compound & space group & case & method & min. optical phonon freq. at Γ (imag. as negative) [1/cm] \\
\hline
Ti$_2$Bi & I4/mmm, #139 & +1% biaxial strain parallel to (100) & PET-OMat-S (machine-learned potential) & 66.03 \\
HgZn$_3$Se$_3$Te & Pmm2, #25 & - & PET-OMAD-S (machine-learned potential) & 30.69 \\
RbCuS & P6$_3$/mmc, #194 & - & GGA-PBEsol & 60.38 \\
pyrite-type SiO$_2$ & - & P = 1.5 GPa & BKS (force field) & 308.4 \\
VTa2Nb2 & C2/m & - & HSE06 hybrid DFT & 68.62 \\
Ga$_2$TeSe & R3m, #160 & - & DFT-LDA & 50.74 \\
ScZr$_4$In & Cmmm, #65 & - & HSE06 hybrid DFT & 95.23 \\
LuCdPO & R-3m, #166 & constrained to the LuZnPO lattice & r2SCAN meta-GGA & 87.59 \\